DFT results

Formula & System & Method & Remark & ΔE‡ (from the adsorbed state) [eV] & Transition-state energy relative to the separated reactants [eV] \\
\hline
dimerized Si(100)-(2×1) surface saturated with one H atom per dimer atom & reaction Si-H* + Mo(NtBu)2(NMe2)2 → Si-NMe2* + MoH(NtBu)2(NMe2) (Mo(NtBu)2(NMe2)2 = bis(tert-butylimido)bis(dimethylamido)molybdenum), surface cell area 2.36 nm² & r2SCAN+rVV10 & this method missed its lab check on barriers; a lower path may exist & 0.87 & 0.19 \\
Ge(100)-(2×1), with one H on each dimer atom & reaction B2H6 → B2H5* + H* (with further changes of bonds), 1.28 nm² cell & optB88-vdW//r2SCAN+rVV10 & r2SCAN+rVV10 missed its lab check on barriers; a lower path may exist & 2.64 & 2.36 \\